Simulation summary

| Formula | Symmetry | Functional | Remark | Highest optical phonon frequency at Γ [1/cm] |
|---|---|---|---|---|
| YLiCs2Cl6 | No. 164 | r2SCAN+rVV10 | without LO-TO splitting | 384 |
| ZnNaRbTe2 | No. 15 | r2SCAN+rVV10 | without LO-TO splitting | 201 |
| SnNaBr3 | No. 161 | r2SCAN+rVV10 | without LO-TO splitting | 176 |
| K2TeSe2 | No. 36 | r2SCAN+rVV10 | without LO-TO splitting | 214 |
| BiAuK2 | No. 63 | r2SCAN+rVV10 | without LO-TO splitting | 156 |
| KAlO2 | Ima2 | r2SCAN+rVV10 | without LO-TO splitting | 909 |
| LuBaCsF6 | No. 146 | r2SCAN | without LO-TO splitting | 515 |
| MoLi2O4 | No. 15 | r2SCAN+rVV10 | without LO-TO splitting | 911 |